[r2SCAN meta-GGA] trigonal SrMg7O8 (P3m1, No. 156): volume = 13 Å³/atom
[HSE06 hybrid DFT] monoclinic ordered Sc0.5Ga0.5N (P2/m, No. 10), +1.2% (100) biaxial strain: longest distance from Ga to its first shell of neighbours = 2.225 Å, strain normal to the (100) plane = -0.777 %
[r2SCAN meta-GGA] stannite Cu2ZnSiTe4 (I-42m), +0.75% uniaxial strain along [110]: lowest optical phonon at the zone centre (negative if imaginary) = 57.10 cm⁻¹
[DFT (PBEsol)] monoclinic Ba2Bi2O2Te2S (C2/m, No. 12): bulk modulus = 42 GPa
[HSE06 hybrid DFT] hexagonal Hf2InN (P6_3/mmc, No. 194): density of states within about 0.2 eV of the Fermi level = 0.320 states/eV per atom
[HSE06 hybrid DFT] orthorhombic K5H4I (Immm, No. 71): calculated smallest direct gap = 4.453 eV
[LDA (VWN)] Sc3As2S (Immm) (remark: doubtful: the average over energy may be far from the value at the Fermi level itself, and can even change the other way): density of states within about 0.2 eV of the Fermi level = 0.314 states/eV per atom
[DFT (PBEsol)] tetragonal Cs2KZrOH5 (I4mm, No. 107), +0.5% strain applied along the [100] axis: energy relative to the unstrained cell = 0.048 meV/atom, uniaxial stress, positive in tension = 0.153 GPa
[PET-OMAD-S (machine-learned potential)] orthorhombic BaCa3ZnAg (Imm2, No. 44): shear modulus (Hill average) = 13.81 GPa, Young's modulus (Hill average) = 34.47 GPa, highest zone-centre vibration of the computed cell = 177.5 cm⁻¹, energy of mixing from BaCa3Zn2 and BaCa3Ag2 in the P4mm structure = 2.290 meV/atom, Poisson's ratio (Hill average) = 0.248, longitudinal speed of sound in a polycrystal = 3.319 km/s
[r2SCAN meta-GGA] tetragonal V2In (I4/mmm, No. 139), +3% strain applied along the [001] axis: density of states within about 0.2 eV of the Fermi level = 0.631 states/eV per atom, mean Fermi velocity = 3.883 10⁵ m/s, Drude plasma energy (mean over directions) = 4.187 eV, Drude plasma energy (in the basal plane) = 4.925 eV, Drude plasma energy (along c) = 2.022 eV, resistivity times mean free path, ρλ (mean over directions) = 12.47 10⁻¹⁶ Ω m²
[DFT (PBEsol)] cubic MnZn3Se4 (P-43m, No. 215): volume = 23 Å³/atom
[HSE06 hybrid DFT] PtPbBiO6 (P312), +2.4% biaxial strain in the (0001) plane: density of states within about 0.2 eV of the Fermi level = 0.279 states/eV per atom, energy relative to the unstrained cell = 12.13 meV/atom, mean in-plane stress, positive in tension = 5.913 GPa
[DSH+SOC] cubic Pb6HfO8 (Fm-3m, No. 225): calculated band gap = 0.7 eV
[DFT (PBEsol)] orthorhombic TiMoGe2Si2 (F222, No. 22): density of states within about 0.4 eV of the Fermi level = 0.419 states/eV per atom, highest zone-centre vibration of the computed cell = 397.9 cm⁻¹
[GW (G₀W₀@HSE06)] rhombohedral ordered In0.4Al0.6N (R3m, No. 160), pressurized to 10 GPa: calculated band gap = 2.7 eV
[vdW-DF-C09] tetragonal LaRhAu2 (I4/mmm, No. 139): energy of formation = -0.6 eV/atom
[HSE06 hybrid DFT] KClF (I4/mmm): lattice constant a = 3.805 Å, lattice constant c = 18.96 Å, density = 2.264 g/cm³, mean distance to the nearest neighbour = 2.387 Å
[HSE06+D3] trigonal ordered In0.5Ga0.5Se0.5Te0.5 (P3m1, No. 156), -1.5% (0001) biaxial strain: volume = 30 Å³/atom
[HSE03] Ir2Cu2Pd (R-3m): volume = 14 Å³/atom
[PET-OMat-S (machine-learned potential)] hexagonal IrPd (P-6m2, No. 187) (remark: without LO-TO splitting): top optical phonon = 198 cm-1
[DFT (PBEsol)] rhombohedral ordered In0.5Al1.5O3 (R-3, No. 148): elastic constant C13 = 72.70 GPa, elastic constant C33 = 302.9 GPa, elastic constant C44 = 74.33 GPa, Poisson's ratio (Hill average) = 0.255, longitudinal speed of sound in a polycrystal = 8.229 km/s, transverse speed of sound in a polycrystal = 4.720 km/s
[r2SCAN meta-GGA] tetragonal BaCuInSi2 (I-4m2, No. 119), same cell size and shape as BaCuAlSi2: density of states within about 0.2 eV of the Fermi level = 0.182 states/eV per atom
[DFT (PBEsol)] Ag5Al3 (P4/mmm): volume = 16 Å³/atom
[r2SCAN meta-GGA] tetragonal ordered Zr0.5Ti0.5AgSi2 (P4mm, No. 99): density = 6.015 g/cm³, mean distance to the nearest neighbour = 2.673 Å, lattice constant a = 3.739 Å, lattice constant c = 9.227 Å, mean distance from the Ag site to its 12 nearest neighbours = 2.840 Å